Simulation summary

formula & symmetry & case & functional & remark & result & measured \\
\hline
Sr2MgIn7 & P-4m2 & Sn_{In} defect (site 2 of 5), substitution level 1/28 & DFT-r2SCAN & - & lattice constant a 4.808 Å; lattice constant c 12.40 Å; mean distance from the doped site to its 4 nearest neighbours 2.984 Å; change in volume per atom 0.172 % & - \\
SrMgZnGe2 & F222 & - & DFT-r2SCAN & - & density of states within about 0.4 eV of the Fermi level 0.281 states/eV per atom & - \\
RbAgF3 & I4/mcm & - & optB88-vdW & - & density of states within about 0.4 eV of the Fermi level 0.274 states/eV per atom & - \\
CoNi2Zn & I4/mmm & Ir substituting for Co, 1 in 8 & PBEsol+DMFT & - & largest lasting moment of a d shell in the paramagnet 1.426 μB; largest instantaneous moment of a d shell 1.749 μB & - \\
TiPt3Te8 & P-3m1 & Sb_{Pt} defect (site 1 of 2), substitution level 1/12 & r2SCAN+D3(BJ) & - & substitution energy 1.5 eV & - \\
SrPd2Zn & C2/m & neutral V_{Pd} defect, 36-atom supercell, referenced to the pure elements & DFT-HSE06 & doubtful: it includes the strain energy of another functional's geometry & formation energy 2.1 eV & - \\
CrMnSb2O8 & Cmmm & - & DFT-r2SCAN & not the ground state & volume 11 Å³ per atom & - \\
CoNi4 & R-3m & (10-11) facet, 4.2 Å slab & DFT-PBEsol & - & work function 4.9 eV & - \\
Mn2Fe5Co & R3m & (11-20) surface, 4.8 Å film & DFT-r2SCAN & doubtful & work function 3.8 eV & - \\
TiNbCo2Si2 & Cm & - & DFT-r2SCAN & - & density 5.949 g/cm³; mean distance to the nearest neighbour 2.387 Å; mean distance from Nb to its 10 nearest neighbours 2.714 Å; mean distance from Ti to its 10 nearest neighbours 2.690 Å & - \\
In3Al2P5 & C2/m & (110) facet, 14.1 Å slab & DFT-PBEsol & - & density of states within about 0.2 eV of the Fermi level 0.383 states/eV per atom & - \\
TaPd & P4/nmm & As_{Ta} defect, substitution level 1/16 & MS-PBEl & - & density of states within about 0.4 eV of the Fermi level 0.500 states/eV per atom & - \\
TiNbMoAl & P4mm & (110) facet, 4.6 Å slab & r2SCAN+D3(BJ)-ATM+SOC & - & density of states within about 0.2 eV of the Fermi level 1.165 states/eV per atom & - \\
MgHg4SeTe4 & Imm2 & neutral V_{Te} defect (site 3 of 4), 30 atoms per supercell & DFT-r2SCAN & - & mean outward shift of the defect site's first shell of neighbours -0.147 Å; largest shift of a host atom 1.796 Å & - \\
CaBiO2I & Cmcm & (110) facet, 10.5 Å slab & DFT-r2SCAN & - & calculated band gap 3.5 eV & - \\
Au4In2Sb & P21/m & neutral V_{In} defect (6-fold site), 28 atoms per supercell & DFT-r2SCAN & - & mean outward shift of the defect site's first shell of neighbours -0.007 Å; largest shift of a host atom 0.240 Å & - \\
Heusler MnCo2Ge & - & - & PBEsol+DMFT & - & largest lasting moment of a d shell in the paramagnet 3.371 μB; largest instantaneous moment of a d shell 3.555 μB & - \\
AlSb & P42/mnm & (100) facet, 11.2 Å slab & HISS+SOC & - & ionization potential 5.4 eV & AlSb (phase not stated): ionisation energy = 5.22 eV (photothreshold) \\
LiTl2FeF6 & Fm-3m & neutral Tl vacancy, 40-atom cell, from the pure elements & DFT-PBEsol & - & formation energy 2.6 eV & - \\
Mo4SSe5Te2 & P1 & neutral V_{Se} defect (site 3 of 5), 24 atoms per supercell & r2SCAN+rVV10 & - & mean outward shift of the defect site's first shell of neighbours -0.038 Å; largest shift of a host atom 0.050 Å & - \\
Sr3Bi2Se6 & R-3m & Ge_{Bi} defect, substitution level 1/6 & r2SCAN+D3(BJ) & - & lattice constant a 4.279 Å; lattice constant c 61.40 Å; mean distance from the doped site to its 6 nearest neighbours 2.951 Å; change in volume per atom -0.779 % & - \\
YPtZnAl2 & I4mm & - & DFT (LDA) & - & density of states within about 0.2 eV of the Fermi level 0.509 states/eV per atom & - \\
ZrSe2 & C2/m & - & HSE06+D3(BJ) & - & calculated widest gap near the Fermi level 0.563 eV; calculated gap between filled and empty levels 0.563 eV & ZrSe2 (phase not stated): band gap = 1.2 eV (single crystal, 298 K, indirect, E perpendicular to c, optical transmission) \\
MgBe2Zn2S5 & R3m & (11-20) facet, 5.5 Å slab & DFT-PBEsol & - & surface energy 0.5 J/m² & - \\
CoNiAl3 & P3m1 & - & PET-OMat-S (machine-learned potential) & - & energy of mixing from Co2Al3 and Ni2Al3 in the P-3m1 structure -5.212 meV/atom & - \\
SrIrBN & P4/nmm & (100) facet, 5.6 Å slab & rMS-RPBEl & - & work function 3.3 eV & - \\
Zr6C2N & P42/mnm & (110) facet, 7.7 Å slab & DFT-r2SCAN & - & density of states within about 0.2 eV of the Fermi level 0.825 states/eV per atom & - \\
KSnFI2 & P21/m & atomically thin sheet, 1 ML & r2SCAN+D3(BJ) & - & cleavage energy 0.3 J/m² & - \\
orthorhombic SrCuO2 & - & In_{Cu} defect, substitution level 1/8 & DFT (LDA) & - & density of states within about 0.4 eV of the Fermi level 0.224 states/eV per atom & - \\
RuCo2NiAl4 & C2 & - & PBEsol+DMFT & - & largest lasting moment of a d shell in the paramagnet 0.234 μB; largest instantaneous moment of a d shell 1.347 μB & - \\
NiAuZn3 & P21/m & (010) surface, 5.5 Å film & DFT-HSE06 & doubtful: it includes the strain energy of another functional's geometry & surface energy 1.3 J/m² & - \\
BaSn2F5I & Pmma & S substituting for F (site 3 of 3), 1 in 20 & DFT-r2SCAN & - & largest spin moment on one atom 0.174 μB & - \\